[DFT-r2SCAN] tetragonal MgSnBi2 in P4/mmm: near-Fermi-level density of states (DOS, window half-width ≈ 0.2 eV) = 0.473 states/eV per atom, mean magnitude of the group velocity on the Fermi surface = 8.835 10⁵ m/s
[r2SCAN+rVV10] tetragonal Pd2CuSn in P4/mmm: near-Fermi-level density of states (DOS, window half-width ≈ 0.2 eV) = 0.387 states/eV per atom, mean magnitude of the group velocity on the Fermi surface = 6.966 10⁵ m/s
[DFT-r2SCAN] hexagonal LaPdAl in P-6m2: near-Fermi-level density of states (DOS, window half-width ≈ 0.2 eV) = 0.761 states/eV per atom, mean magnitude of the group velocity on the Fermi surface = 4.654 10⁵ m/s
[DFT-PBEsol] orthorhombic Lu5BiTe4 in Immm, keeping the Lu5BiSe4 lattice (remark: doubtful): near-Fermi-level density of states (DOS, window half-width ≈ 0.2 eV) = 0.382 states/eV per atom
[DFT-r2SCAN] MoCu3 in P63/mmc: near-Fermi-level density of states (DOS, window half-width ≈ 0.2 eV) = 0.746 states/eV per atom, relative total energy (Pmmn phase taken as zero) = 1.70 meV atom⁻¹
[DFT-PBEsol] rhombohedral Y3N2 in R-3m: near-Fermi-level density of states (DOS, window half-width ≈ 0.2 eV) = 0.643 states/eV per atom
[DFT (LDA)] Pd6AuLi in P4/mmm: near-Fermi-level density of states (DOS, window half-width ≈ 0.2 eV) = 1.033 states/eV per atom
[DFT-HSE06] tetragonal Ti5Rh4Al in P4/mmm: near-Fermi-level density of states (DOS, window half-width ≈ 0.2 eV) = 0.773 states/eV per atom
[DFT-r2SCAN] rhombohedral Ga4BAs4Sb in R3m: near-Fermi-level density of states (DOS, window half-width ≈ 0.2 eV) = 0.044 states/eV per atom
[WC] Hf6PtAl2 in P-62m: near-Fermi-level density of states (DOS, window half-width ≈ 0.2 eV) = 0.880 states/eV per atom
[DFT-PBEsol] NbSn in I4/mmm: near-Fermi-level density of states (DOS, window half-width ≈ 0.2 eV) = 0.746 states/eV per atom, mean magnitude of the group velocity on the Fermi surface = 3.630 10⁵ m/s
[DFT-HSE06] cubic MgMnIrPt in F-43m (remark: not the ground state): near-Fermi-level density of states (DOS, window half-width ≈ 0.2 eV) = 0.293 states/eV per atom, spin polarization P close to the Fermi level = 7.33 %, Hill shear modulus = 75.24 GPa, E_Hill = 195.5 GPa, elastic constant C11 = 220.2 GPa, elastic constant C12 = 133.6 GPa